DFT results

At the r²SCAN (VASP) level, Ti_Si at the (111) intrinsic stacking fault in silicon carbide in F4̄3m (net charge 0 e) (remark: not checked against measurements) shows a segregation energy at the site closest to the fault plane (negative = bound) of -0.096 eV, a segregation energy at the lowest-energy site near the fault (negative = bound) of -0.100 eV and a change in the fault energy per 1% of sites (of the Si sites, estimated for a dilute random solution) of -2.9 mJ/m².